Computed values

rhombohedral lanthanum aluminate, Y substituting for Al (Y_Al) by DFT-r2SCAN => minimum Y–O interatomic distance in charge state +1 2.10 angstrom, Y dopant offset from the lattice site at q = +1 0.04 angstrom, minimum Y–O interatomic distance in charge state 0 2.11 angstrom, Y dopant offset from the lattice site at q = 0 0.00 angstrom